At the PBE+D4 level, Ga₂Hg₂SSe₃ (P3m1, #156) shows a density of states within about 0.2 eV of the Fermi level of 0.579 states/eV per atom.

According to DFT-LDA, B2 RuZr (Pm3̄m, #221) (biaxially strained by -2.4% in the (001) plane) has a density of states within about 0.2 eV of the Fermi level of 0.357 states/eV per atom, a mean Fermi velocity of 6.833 10⁵ m/s, an energy relative to the unstrained cell of 24.68 meV/atom and a mean in-plane stress, positive in tension of -10.36 GPa.

At the GGA-PBEsol level, beta-tin-type indium monoantimonide (I4̄m2, #119) (biaxially strained by +1.6% in the (001) plane) shows a density of states within about 0.2 eV of the Fermi level of 0.423 states/eV per atom, a mean Fermi velocity of 11.80 10⁵ m/s and a mean in-plane stress, positive in tension of 2.124 GPa.

According to GGA-PBE, molybdenum monophosphide (P6̄m2, #187) (biaxially strained by +2% in the (101̄0) plane) has a density of states within about 0.2 eV of the Fermi level of 0.411 states/eV per atom, a mean Fermi velocity of 5.949 10⁵ m/s, an energy relative to the unstrained cell of 15.48 meV/atom and a mean in-plane stress, positive in tension of 8.498 GPa.

According to SCAN, AlIn₂N₂As (Imm2, #44) has a density of states within about 0.2 eV of the Fermi level of 0.023 states/eV per atom.

According to r²SCAN, Fe₅Sc (P6/mmm, #191) has a density of states within about 0.2 eV of the Fermi level of 0.764 states/eV per atom, a spin polarisation near the Fermi level of -61.62 % and a largest spin moment on one atom of 2.611 μB.

According to DFT-LDA, SnCuNiCo (P2₁/m, #11) has a density of states within about 0.2 eV of the Fermi level of 1.023 states/eV per atom, a spin polarisation near the Fermi level of -44.30 % and a largest spin moment on one atom of 1.004 μB.

At the GGA-PBEsol level, MoTi₂GeSi₅ (Cm, #8) shows a density of states within about 0.2 eV of the Fermi level of 0.413 states/eV per atom.

According to GGA-PBEsol, TiTaN₂ (Imm2, #44) has a density of states within about 0.2 eV of the Fermi level of 0.636 states/eV per atom.

According to PBE+SOC, L10 PdPt (biaxially strained by +1.5% in the (001) plane) has a density of states within about 0.2 eV of the Fermi level of 1.634 states/eV per atom and a mean Fermi velocity of 3.083 10⁵ m/s.

At the PBE+rVV10L level, cobalt monoselenide (P6₃/mmc, #194) (+1.5% [0001] uniaxial strain, lateral dimensions fixed) shows a density of states within about 0.2 eV of the Fermi level of 0.949 states/eV per atom.

According to GGA-PBE, TlPt₅As (P4/mmm, #123) has a density of states within about 0.2 eV of the Fermi level of 0.191 states/eV per atom.

At the GGA-PBE level, VPtTe4 (P2/m) shows a density of states within about 0.2 eV of the Fermi level of 0.596 states/eV per atom, a spin polarisation near the Fermi level of 48.81 % and a largest spin moment on one atom of 1.881 μB.

At the GGA-PBEsol level, HfWB2 (Amm2) shows a density of states within about 0.2 eV of the Fermi level of 0.170 states/eV per atom and a mean Fermi velocity of 4.914 10⁵ m/s.

According to DFT-LDA, In₃Y (Pm3̄m, #221) (with the lattice vectors of YTl₃) has a density of states within about 0.2 eV of the Fermi level of 0.470 states/eV per atom, a shear modulus (Hill average) of 23.89 GPa, a Young's modulus (Hill average) of 61.66 GPa, an elastic constant C11 of 80.65 GPa, an elastic constant C12 of 33.15 GPa and an elastic constant C44 of 23.99 GPa.

At the r²SCAN level, L10 VIr (P4/mmm) shows a density of states within about 0.2 eV of the Fermi level of 1.036 states/eV per atom and a mean Fermi velocity of 4.511 10⁵ m/s.

At the rVV10 level, TiC (Fm-3m) (on the lattice of HfC) shows a density of states within about 0.2 eV of the Fermi level of 0.183 states/eV per atom, a mean Fermi velocity of 5.133 10⁵ m/s, a shear modulus (Hill average) of 84.94 GPa, a Young's modulus (Hill average) of 192.1 GPa, an elastic constant C11 of 149.0 GPa and an elastic constant C12 of 55.69 GPa. Experiment gives unstrained TiC (cubic, Fm-3m) a shear modulus of 182 GPa (polycrystal, 293 K). Experiment gives unstrained TiC (rocksalt, Fm-3m) a Young's modulus of 430 GPa.

At the r²SCAN level, LaCoO3 (Imma) (-1.5% biaxial strain in the (010) plane) shows a density of states within about 0.2 eV of the Fermi level of 0.226 states/eV per atom, a spin polarisation near the Fermi level of -22.47 % and a largest spin moment on one atom of 1.435 μB.

According to r²SCAN, NbTiSr₂O₆ (I4/m, #87) (under uniaxial strain of -1% in the [100] direction) has a density of states within about 0.2 eV of the Fermi level of 0.219 states/eV per atom, an energy relative to the unstrained cell of 1.041 meV/atom and a uniaxial stress, positive in tension of -2.413 GPa.

At the GGA-PBE level, Al₃In₃Lu₂ (Pmm2, #25) (with the lattice vectors of Lu₂In₃Ga₃) (remark: doubtful) shows a density of states within about 0.2 eV of the Fermi level of 0.380 states/eV per atom.

According to DFT-LDA, InCu₃ (P3̄m1, #164) (under 6 GPa pressure) (remark: doubtful) has a density of states within about 0.2 eV of the Fermi level of 0.295 states/eV per atom.

At the GGA-PBE level, Cu₃Ni (Pmmm, #47) (remark: doubtful) shows a density of states within about 0.2 eV of the Fermi level of 0.543 states/eV per atom.

At the WC level, a sheet of NbTe2 shows a density of states within about 0.2 eV of the Fermi level of 1.028 states/eV per atom.

At the GGA-PBE level, Pd₆TaSc (P4/mmm, #123) (+3% [110] uniaxial strain, lateral dimensions fixed) (remark: doubtful) shows a density of states within about 0.2 eV of the Fermi level of 0.261 states/eV per atom.